Computed values

- LiAg4Zn4 [I4/mmm]: HSE06 calculated band gap 0.00 eV
- (100) monoclinic gallium aluminum oxide Ga2Al3O8 surface [No. 12], t_film = 9.0 Å: MACE-MPA-0 (machine-learned potential) surface energy 0.79 J/m²
- Nb2W2S7Se [P1], Te substituting for S (site 6 of 7), 1 in 28: GFN1-xTB (tight binding) density of states within about 0.4 eV of the Fermi level 0.759 states/eV per atom
- triclinic Ag3SbF12 [No. 2], neutral F interstitial (F_i), calculated in a cell of 32 atoms: r2SCAN calculated gap between filled and empty levels 0.000 eV
- Cr2GaC MAX phase [P63/mmc]: PBEsol+SOC density of states within about 0.4 eV of the Fermi level 0.903 states/eV per atom
- (100) tetragonal Sc5SiSe4 surface [No. 87], t_film = 8.6 Å: HSE06 calculated band gap 0.00 eV
- (101) tetragonal intermetallic Ru2PtGa3 surface [No. 123], t_film = 8.6 Å: WC (remark: doubtful: it includes the strain energy of another functional's geometry) surface energy 2.16 J/m²
- Sr4CaTe5 [I4/mmm], (110) surface, 13.1 Å film: HSE06 surface energy 0.29 J/m²
- Rh3Cu [P-6m2], (11-20) surface, 4.0 Å film: HSE12 density of states within about 0.2 eV of the Fermi level 0.418 states/eV per atom
- orthorhombic lead palladium oxide PbPdO2 [No. 74]: HSE06 density of states within about 0.4 eV of the Fermi level 0.003 states/eV per atom
- rhombohedral Ti5C3P2 [No. 166], neutral missing Ti atom (v_Ti) (site 3 of 3), calculated in a cell of 40 atoms: HSE12 density of states within about 0.4 eV of the Fermi level 0.281 states/eV per atom
- rhombohedral intermetallic Nb2Cr3Mo [No. 166]: OFR2 formation energy 0.05 eV per atom
- (111) cubic calcium magnesium oxide Ca6Mg2O surface [No. 225], t_film = 17.5 Å: PBEsol density of states within about 0.2 eV of the Fermi level 0.949 states/eV per atom
- (001) orthorhombic tantalum niobium silicide TaNb2Si6 surface [No. 21], t_film = 19.7 Å: MS-B86bl (remark: doubtful: it includes the strain energy of another functional's geometry) surface energy 2.38 J/m²
- (100) orthorhombic Sr3AsSb surface [No. 59], t_film = 9.5 Å: LDA electron affinity 2.20 eV
- (100) tetragonal intermetallic MnAuAg surface [No. 107], t_film = 8.3 Å: SevenNet-0 (machine-learned potential) surface energy 1.12 J/m²
- Cs2LiAgBrCl3 [Pmm2]: MACE-MPA-0 (machine-learned potential) volume 33.2 Å³ per atom
- (110) tetragonal gold antimonide Au8Sb surface [No. 139], t_film = 12.6 Å: r2SCAN+SOC (remark: doubtful: it includes the strain energy of another functional's geometry) surface energy 1.13 J/m²
- orthorhombic indium gallium antimonide InGaSb2 [No. 21], neutral missing Ga atom (v_Ga) (site 1 of 2), 36-atom simulation cell, with respect to the elemental phases: PBEsol formation energy 0.64 eV
- monoclinic hafnium niobium vanadium nitride Hf2NbVN4 [No. 8], neutral missing N atom (Va_N) (next to 4 Hf, 1 Nb and 1 V), calculated in a cell of 32 atoms: HSE06 density of states within about 0.4 eV of the Fermi level 0.188 states/eV per atom
- tetragonal intermetallic Ba2GaBi5 [No. 107], neutral N interstitial (N_i), calculated in a cell of 32 atoms: PBEsol density of states within about 0.4 eV of the Fermi level 0.480 states/eV per atom
- Sc3AsTe2 [C2/c], neutral Sc vacancy (site 1 of 2), 36-atom cell, from the pure elements: PET-OMAD-S (machine-learned potential) formation energy 1.63 eV
- hcp Sn [P63/mmc], (11-20) surface, 10.1 Å film: PET-OMAD-S (machine-learned potential) surface energy 0.42 J/m²; vs experiment: Sn (I41/amd): mean surface energy = 0.685 J/m² (at the melting point)
- molybdenum aluminum antimonide MoAlSb, (100) surface slab, ~9 Å thick, outermost Al replaced by In: PBEsol work function 4.36 eV